- adsorbed Cl on the H-saturated Ge(111) surface, one H per surface Ge atom, coverage 0.80 per nm², reacted: HCl (with H from the surface, unbound): HSE06-D3//r²SCAN+rVV10 (remark: not checked against measurements; other products may be lower) energy of reactive adsorption from the gas phase, negative for exothermic adsorption -1.65 eV
- amorphous 2:1:1 indium-gallium-zinc oxide, O atom (bonded to 1 In and 2 Ga at 1.86 to 2.08 Å), no defects, quench #5: r²SCAN with semicore states (remark: such values missed their lab check; a learned potential made the glass) ¹⁷O quadrupole coupling constant (C_Q) 4.80 MHz